H/Ge(001)-(2×1), reaction GeH4(g) + H* → GeH3* + H2(g) (exchange with a surface group; the molecule's Ge atom gives one of its own H atoms to the leaving group, and takes the surface's) at a surface Ge atom, 2.56 nm² supercell / rev-vdW-DF2//r2SCAN+rVV10 (remark: not checked against measurements) / adsorption energy of the reactant before it reacts (negative values mean binding): -0.19 eV / ΔE_rxn from the separated reactants to the separated products: -0.47 eV / energy change from separated reactants to products still adsorbed on the surface: -0.50 eV / desorption energy of the gaseous product: 0.03 eV
H-covered Si(001)-2×1, reaction SiCl4(g) + H* → SiCl3* + HCl(g) (exchange with a surface group; the two bonds swap partners) at a surface Ge atom next to Ge, 2.36 nm² cell / rev-vdW-DF2//r2SCAN+rVV10 (remark: not checked against measurements) / adsorption energy of the reactant before it reacts (negative values mean binding): -0.28 eV / ΔE_rxn from the separated reactants to the separated products: 0.19 eV
α-cristobalite SiO2(101) at a single-silanol coverage of 4.9 groups/nm², etch step (*O)Si(OH)3 + H3PO4(g) → *OH + Si(OH)3(OPO(OH)2)(g) (H3PO4 breaking the last Si-O back bond; once the site has reacted with 2 H2O), cell area 1.63 nm² / HSE06-D3(BJ)//r2SCAN+rVV10 (remark: not checked against measurements) / ΔE_ads prior to reaction (< 0 when bound): -1.38 eV / ΔE (separated reactants → separated products): 0.59 eV / reaction energy E_rxn (separated reactants to separated products, best of the sites sampled): 0.43 eV
(000-1) face of 4H-SiC with one hydrogen atom bonded to every surface carbon atom, etch step (*Si)3CH + HCl(g) → (*Si)2CH2 + *SiCl (HCl breaking the C-Si back bond), cell area 0.98 nm² / rev-vdW-DF2//r2SCAN+rVV10 (remark: not checked against measurements; on the hexagonally stacked one of this polytype's two terraces) / ΔE_ads prior to reaction (< 0 when bound): -0.15 eV
Si(111) with a monolayer of hydrogen (one H bound to each top Si), reaction Si-H* + GaMe3 → Si-GaMe2* + CH4 (ligand exchange on a hydrogen-ended surface), cell area 1.15 nm² / rev-vdW-DF2//r2SCAN+rVV10 (remark: not checked against measurements) / ΔE_ads of the pre-reaction complex (negative when bound): -0.41 eV / ΔE_rxn (separated reactants → separated products): -0.94 eV / relative energy of the adsorbed product state before desorption (separated reactants = 0): -1.06 eV / desorption energy of the gas-phase product: 0.12 eV
α-AlF3(01-12) at its fivefold site, ligand transfer F* + SiCl2(CH3)2 → Cl* + SiFCl(CH3)2, which hands Cl to a top Al atom (originally bonded to 5 F), 1.92 nm² cell / rev-vdW-DF2//r2SCAN+rVV10 (remark: not checked against measurements) / ΔE_ads before reaction (negative if bound): -0.84 eV / reaction energy with products still adsorbed, relative to the separated reactants: -0.87 eV
clean GaN(10-10), reaction GaCl3(g) → GaCl2* + Cl* (dissociative adsorption; GaCl2 goes to the N atom and Cl to the Ga atom) at two bonded surface atoms (bare Ga and bare N), 1.32 nm² cell / HSE06-D3(BJ)//r2SCAN+rVV10 (remark: not checked against measurements) / adsorption energy of the reactant before it reacts (negative values mean binding): -3.47 eV
bare a-Al2O3, ligand transfer O* + CCl4 → O-CCl3* + Cl*, which hands Cl to a top Al atom (originally bonded to 3 O), 1.11 nm² supercell / RPBE//r2SCAN+rVV10 (remark: not checked against measurements; one patch of a glass that a learned potential made) / ΔE_ads before reaction (negative if bound): 0.32 eV / reaction energy ΔEr from the isolated reactants to the product: -1.35 eV
clean monoclinic HfO2(001) surface, etch step *HfF3 + HF(g) → *HfF3-F + H (on 1 OH) (HF splitting its H-F bond; once the site has reacted with 3 HF), 1.06 nm² supercell / HSE06-D3(BJ)//r2SCAN+rVV10 (remark: not checked against measurements; the surface is metastable, as it has a lower form) / ΔE_ads before reaction (negative if bound): -0.63 eV / reaction energy ΔEr from the isolated reactants to the product: -1.32 eV
fluorinated β-Ga2O3 (010) surface with an F coverage of 11.6 nm⁻², ligand transfer F* + HI → I* + HF, which hands I to a top Ga atom (originally bonded to 3 F and 2 O), 1.37 nm² supercell / rev-vdW-DF2//r2SCAN+rVV10 (remark: not checked against measurements; the surface is metastable, as it has a lower form) / ΔE_ads before reaction (negative if bound): -0.67 eV / reaction energy with products still adsorbed, relative to the separated reactants: -1.20 eV / net reaction energy including product desorption, relative to the separated reactants, for the lowest-energy surface form found: -0.75 eV
Ir(111), with a quarter layer of O in fcc hollows (2×2), etch step HCl(g) → Cl (on 1 Ir) + H (on 1 O) (HCl splitting its H-Cl bond, starting over Ir and O), 1.02 nm² cell / r2SCAN+rVV10 (remark: not checked against measurements) / ΔE_ads before reaction (negative if bound): -0.63 eV / reaction energy ΔEr from the isolated reactants to the product: -1.18 eV
β-Si3N4(0001) with NH2 and NH coverages of 6.0 and 6.0 nm⁻², etch step (*N)2(*NH)Si(CH3) + HF(g) → (*N)2SiF(CH3)···*NH2 (HF adding across the Si-N back bond (to *NH)), cell area 1.50 nm² / rev-vdW-DF2//r2SCAN+rVV10 (remark: not checked against measurements) / ΔE_ads prior to reaction (< 0 when bound): -0.73 eV / energy of the product state with respect to the non-interacting reactants: 0.50 eV / reaction energy from separated reactants to product at the most favorable site found: 0.42 eV